Computed values

formula & space group & case & functional & exfoliation energy in HSE06 without a dispersion term [meV/Å²] \\
\hline
Ge2As2Se5 & P-3m1 & scheme: MBD-FI, parts: layers & the tool for HSE06 with many-body dispersion & -5.0 \\
CdI2-type silicon(IV) sulfide & - & scheme: MBD, parts: layers & HSE06 without dispersion (on r2SCAN+D3's structures) & -3.2 \\